Computed values

ωB97M-V//r2SCAN+rVV10 gives the reaction Ga* + 3 Hhfac(g) → Ga vacancy holding 3 H + Ga(hfac)3(g) at a top Ga atom (originally bonded to 3 O) on unmodified β-Ga2O3(010) surface (1.37 nm² surface cell) (remark: r2SCAN+rVV10 missed its lab check on which materials etch; the surface is metastable, as it has a lower form) an overall ΔE per removed atom of -4.29 eV.
rev-vdW-DF2//r2SCAN+rVV10 gives the reaction Zn* + 2 F* + 2 H2O(g) → Zn vacancy + Zn(OH)2(g) + 2 HF(g) at a top Zn atom (originally bonded to 4 F and 1 O) on fluorinated wz-ZnO(10-10), 11.9 F nm⁻² (1.34 nm² surface cell) (remark: r2SCAN+rVV10 missed its lab check on which materials etch; the surface is metastable, as it has a lower form) an overall ΔE per removed atom of 2.78 eV.
rev-vdW-DF2//r2SCAN+rVV10 gives the etch reaction SrF2(s) + CH3OH(g) → SrF(OCH3)(g) + HF(g) of bulk SrF2 in Fm-3m (remark: only r2SCAN+rVV10 has a lab check's verdict) an overall ΔE per removed atom of 4.89 eV.
r2SCAN+rVV10 predicts that the reaction Al* + 3 F* + H2(g) → Al vacancy + AlHF2(g) + HF(g) at a top Al atom (originally bonded to 5 F) on glassy AlF3 (1.39 nm² surface cell) (remark: this method missed its lab check on which materials etch; one site of one small amorphous model) has an overall ΔE per removed atom of 6.01 eV.
RPBE//r2SCAN+rVV10 predicts that the reaction Mg* + 2 F* + 2 SiH4(g) → Mg vacancy + MgH2(g) + 2 SiH3F(g) at a top Mg atom (originally bonded to 5 F) on MgF2 (110) surface (1.58 nm² surface cell) (remark: r2SCAN+rVV10 missed its lab check on which materials etch) has an overall ΔE per removed atom of 5.67 eV.
rev-vdW-DF2//r2SCAN+rVV10 gives the reaction La* + 3 F* + 3 SiI4(g) → La vacancy + LaI3(g) + 3 SiFI3(g) at a top La atom (originally bonded to 9 F) on LaF3 (0001) surface (1.33 nm² surface cell) (remark: r2SCAN+rVV10 missed its lab check on which materials etch) an overall ΔE per removed atom of 4.35 eV.
rev-vdW-DF2//r2SCAN+rVV10 predicts that the reaction Sn* + 4 F* + 4 Al(CH3)3(g) → Sn vacancy + Sn(CH3)4(g) + 4 AlF(CH3)2(g) at a top Sn atom (originally bonded to 6 F) on SnF4 (001) surface (1.65 nm² surface cell) (remark: r2SCAN+rVV10 missed its lab check on which materials etch) has an overall ΔE per removed atom of -2.11 eV.
rev-vdW-DF2//r2SCAN+rVV10 gives the etch reaction ZnF2(s) + Hacac(g) → ZnF(acac)(g) + HF(g) of periodic bulk crystal of ZnF2 in P42/mnm (remark: only r2SCAN+rVV10 has a lab check's verdict) an overall ΔE per removed atom of 1.78 eV.
ωB97M-V//r2SCAN+rVV10 predicts that the reaction Ti* + 4 F* + HCl(g) → Ti vacancy + TiF3Cl(g) + HF(g) at a top Ti atom (originally bonded to 4 O and 2 F) on fluorinated anatase TiO2(101) at 10.3 F/nm² (1.16 nm² surface cell) (remark: r2SCAN+rVV10 missed its lab check on which materials etch) has an overall ΔE per removed atom of 3.83 eV.
ωB97M-V//r2SCAN+rVV10 gives the reaction Al* + 3 F* + SiBr4(g) → Al vacancy + AlF2Br(g) + SiFBr3(g) at a top Al atom (originally bonded to 4 F and 2 O) on amorphous AlOF (in a rebuilt form of the surface, 1.39 nm² cell) (remark: r2SCAN+rVV10 missed its lab check on which materials etch; one site of one small amorphous model) an overall ΔE per removed atom of 5.07 eV.
RPBE//r2SCAN+rVV10 predicts that the reaction Rh* + Hacac(g) → Rh(acac)(g) + 0.5 H2(g) at the added Rh atom (originally bonded to 3 Rh) on Rh(111) with a single adatom (1.55 nm² surface cell) (remark: not checked against measurements; another spin state is close in energy; its electronic state is in doubt; r2SCAN+rVV10's magnetism here may be an artefact) has an overall ΔE per removed atom of 2.17 eV.
rev-vdW-DF2//r2SCAN+rVV10 gives the etch reaction YF3(s) + Hacac(g) → YF2(acac)(g) + HF(g) of bulk YF3 in Pnma (remark: only r2SCAN+rVV10 has a lab check's verdict) an overall ΔE per removed atom of 3.37 eV.
RPBE//r2SCAN+rVV10 gives the reaction Zr* + 4 F* + 4 HCl(g) → Zr vacancy + ZrCl4(g) + 4 HF(g) at a top Zr atom (originally bonded to already come out onto the surface, 6.4 Å from its site, and has 6 F) on F-covered monoclinic ZrO2(-111), 18.0 F atoms/nm² (reconstructed surface, 1.33 nm² cell) (remark: r2SCAN+rVV10 missed its lab check on which materials etch; the surface has many rebuilt forms, and lower ones may exist; the surface is metastable, as it has a lower form) an overall ΔE per removed atom of 1.87 eV.
ωB97M-V//r2SCAN+rVV10 gives the reaction Sc* + 3 F* + 3 HCl(g) → Sc vacancy + ScCl3(g) + 3 HF(g) at a top Sc atom (originally bonded to 5 F) on 5-fold site on the ScF3(100) surface (1.62 nm² surface cell) (remark: r2SCAN+rVV10 missed its lab check on which materials etch; the vacancy's form may be peculiar to r2SCAN+rVV10) an overall ΔE per removed atom of 5.86 eV.
RPBE//r2SCAN+rVV10 predicts that the etch reaction InF3(s) + 3 Hacac(g) → In(acac)3(g) + 3 HF(g) of periodic bulk crystal of InF3 in R-3c (remark: only r2SCAN+rVV10 has a lab check's verdict) has an overall ΔE per removed atom of 1.30 eV.
HSE06-D3(BJ)//r2SCAN+rVV10 gives the reaction Ga* + 3 F* + Al(CH3)3(g) → Ga vacancy + GaF2(CH3)(g) + AlF(CH3)2(g) at a top Ga atom (originally bonded to 5 F) on amorphous GaF3 (1.39 nm² cell) (remark: r2SCAN+rVV10 missed its lab check on which materials etch; one site of one small amorphous model) an overall ΔE per removed atom of 1.19 eV.
r2SCAN+rVV10 predicts that the reaction Zr* + 4 F* + Si(CH3)3(OCH3)(g) → ZrF3(OCH3)(g) + SiF(CH3)3(g) at the added Zr atom (originally bonded to 6 F) on β-ZrF4(100) with one extra ZrF4 unit (1.54 nm² surface cell) (remark: this method missed its lab check on which materials etch) has an overall ΔE per removed atom of 1.87 eV.
ωB97M-V//r2SCAN+rVV10 predicts that the reaction In* + 3 F* + 3 Si(CH3)3(OCH3)(g) → In vacancy + In(OCH3)3(g) + 3 SiF(CH3)3(g) at a top In atom (originally bonded to 3 O and 3 F) on fluorinated bixbyite In2O3(111), with 3.4 F per nm² (1.78 nm² cell) (remark: r2SCAN+rVV10 missed its lab check on which materials etch) has an overall ΔE per removed atom of 6.21 eV.
rev-vdW-DF2//r2SCAN+rVV10 predicts that the reaction Ba* + 2 F* + HI(g) → Ba vacancy + BaFI(g) + HF(g) at a top Ba atom (originally bonded to 7 F) on BaF2(111) (1.48 nm² cell) (remark: r2SCAN+rVV10 missed its lab check on which materials etch) has an overall ΔE per removed atom of 5.20 eV.
rev-vdW-DF2//r2SCAN+rVV10 gives the reaction Hf* + 4 F* + Al(CH3)3(g) → Hf vacancy + HfF3(CH3)(g) + AlF(CH3)2(g) at a top Hf atom (originally bonded to 6 F) on glassy HfF4 (1.39 nm² surface cell) (remark: r2SCAN+rVV10 missed its lab check on which materials etch; one site of one small amorphous model) an overall ΔE per removed atom of 2.33 eV.
RPBE//r2SCAN+rVV10 predicts that the reaction Sn* + 4 Hacac(g) → Sn vacancy holding 4 H + Sn(acac)4(g) at a top Sn atom (originally bonded to 5 O) on clean rutile SnO2(110) surface (1.29 nm² surface cell) (remark: r2SCAN+rVV10 missed its lab check on which materials etch; sensitive to the slab's thickness) has an overall ΔE per removed atom of 0.56 eV.
ωB97M-V//r2SCAN+rVV10 gives the reaction Pb* + 2 F* + CH3OH(g) → Pb vacancy + PbF(OCH3)(g) + HF(g) at a top Pb atom (originally bonded to 7 F) on (111) face of β-PbF2 (1.35 nm² surface cell) (remark: r2SCAN+rVV10 missed its lab check on which materials etch; the vacancy's form may be peculiar to r2SCAN+rVV10) an overall ΔE per removed atom of 3.35 eV.
r2SCAN+rVV10 gives the reaction Co* + 2 H(Me2amd)(g) → Co(Me2amd)2(g) + H2(g) (Me2amd = N,N'-dimethylacetamidinate) at the added Co atom (originally bonded to 3 Co) on Co(0001) with an adatom (1.31 nm² cell) (remark: not checked against measurements; another spin state is close in energy) an overall ΔE per removed atom of 0.67 eV.
r2SCAN+rVV10 gives the reaction Hf* + 4 F* + 2 CH3OH(g) → Hf vacancy + HfF2(OCH3)2(g) + 2 HF(g) at a top Hf atom (originally bonded to 5 F and 1 O) on am-HfO2 with 6.7 F per nm² of surface (1.19 nm² surface cell) (remark: this method missed its lab check on which materials etch; one patch of a glass that a learned potential made; the surface is metastable, as it has a lower form) an overall ΔE per removed atom of 5.12 eV.